Computed values

Calculations on Cr<sub>2</sub>Mn<sub>3</sub>V (110) [No. 123] (d<sub>slab</sub> = 9.9 Å) with r²SCAN yield a density of states within about 0.2 eV of the Fermi energy of 0.957 states/eV per atom.
With r²SCAN, we obtain for STe<sub>4</sub>Zn<sub>5</sub> (100) [No. 44] (d<sub>slab</sub> = 6.3 Å) a VBM depth below vacuum of 5.6 eV.
Calculations on the (100) surface of SrCo2Ga2 [I4/mmm] (8.3 Å film) with HSE (remark: doubtful: the run may have ended in a false, metastable or unconverged electronic or spin state) yield a net magnetic moment μ of 0.6 μB/atom.
Calculations on a neutral Y vacancy (next to 1 Cu and 6 Pd) in Y4Pd3Cu [Pmm2] (32-atom cell, from the pure elements) with DFT-LDA (remark: doubtful: it includes the strain energy of another functional's geometry) yield an energy of formation of 3.8 eV.
Calculations on Ag substituting for Zn (Ag<sub>Zn</sub>) (site 2 of 3) in Ca<sub>2</sub>PdPt<sub>3</sub>Zn<sub>4</sub> [No. 21] (1/12 substitution) with GGA-PBEsol (remark: doubtful: it relaxed to a cell whose proportions differ from the given one's by over 8%) yield a density of states within about 0.4 eV of the Fermi energy of 0.290 states/eV per atom.
Calculations on InAl5P4Sb2 [P3m1] with MS-B86bl yield a density of states within about 0.4 eV of the Fermi energy of 0.093 states/eV per atom.
With GGA-PBEsol, we obtain for CoMo<sub>5</sub>Nb<sub>6</sub> (001) [No. 71] (d<sub>slab</sub> = 6.7 Å) a density of states within about 0.2 eV of the Fermi energy of 1.208 states/eV per atom, a spin polarization near the Fermi level of -2.73 % and a maximum spin magnetic moment on a single atom of 1.203 μ_B.
Calculations on Sb substituting for Sn (Sb<sub>Sn</sub>) in SnZr<sub>2</sub> [No. 129] (1/8 substitution) with HSE12 yield a density of states within about 0.4 eV of the Fermi energy of 0.565 states/eV per atom.
Calculations on AgAlAu<sub>4</sub>Mg<sub>2</sub> (11-20) [No. 166] (d<sub>slab</sub> = 4.5 Å) with GGA-PBEsol yield an E<sub>vac</sub> − E<sub>F</sub> of 4.4 eV.
With r2SCAN+SOC, we obtain for As<sub>2</sub>BaP (001) [No. 12] (d<sub>slab</sub> = 9.0 Å) (remark: doubtful: it includes the strain energy of another functional's geometry) a surface energy of 0.6 J/m².
With GW (G0W0 from HSE06), we obtain for Mg2GeO4 [Fd-3m] a computed bandgap of 6.5 eV. Experimentally, Mg2GeO4 (spinel, Fd-3m) has an optical gap of 5.1 eV (film, spectroscopic ellipsometry).
With DFT-LDA, we obtain for AlCa<sub>2</sub>Ga<sub>3</sub>Ni<sub>4</sub> [No. 21] (remark: doubtful: it includes the strain energy of another functional's geometry) an energy of mixing ΔE<sub>mix</sub> (reference states: CaNi<sub>2</sub>Ga<sub>2</sub> and CaNi<sub>2</sub>Al<sub>2</sub>, both in space group I4/mmm) of -0.343 meV/atom.